First-principles data

[r²SCAN+rVV10] OH-terminated amorphous SiO₂ (4.1 OH nm⁻²), band of the bend of OH bonded to Si (mixed with the motion of the slab's own bonds; the 3rd highest in wavenumber of 3 such; one mode per cell) at the reacting site before the step O-H* + O-MoOCl3* → (O)2MoOCl2* + HCl (earlier: MoOCl4 binds at O-H and loses Cl as HCl), 1.5 nm² cell (remark: such values missed their lab check in r2SCAN+rVV10; one small patch, and a learned potential made the glass): vibrational frequency in the harmonic approximation = 832 cm-1
[HSE] tetragonal ZrSiO₄ (I4₁/amd), aluminum replacing silicon, charge 0, spin 1/2, about Cs symmetry, nucleus: Zr with 8 O at 2.10 to 2.36 Å, 2.36 Å from the atom with the most spin (remark: a lower, rearranged state exists): quadrupolar coupling constant of ⁹¹Zr = -22.0 MHz, quadrupole asymmetry parameter = 0.10, local spin population from Voronoi analysis = -0.010 electrons, integrated s spin density inside the atomic PAW sphere = -0.002 electrons, spin-up minus spin-down p occupation in the atom's PAW sphere = -0.001 electrons, d-orbital spin population in the atom's PAW sphere = -0.007 electrons
[HISS] InGaZnO4 (P2/m), Ga on Zn's site next to interstitial O, with its cations ordered, net spin 0 μB at charge +1 and 1 μB at charge 0, in a metastable form at charge +1 (remark: a lower electronic state was found; one charge is never the lowest (negative U); the pair isn't bound at some charges; such values missed their lab check): Franck–Condon relaxation energy in charge state +1 after a vertical transition from charge state 0 = 3.41 eV
[ωB97X-D3(BJ)] transition state of the gas-phase protolysis Ru(CH3)Cp(CO)2 + CH3OH → Ru(CH3O)Cp(CO)2 + CH4, singlet path, step 1 of 2: H–C distance (bond formed in the reaction) = 1.44 Å, H-C MBO (bond formed on reaction) = 0.41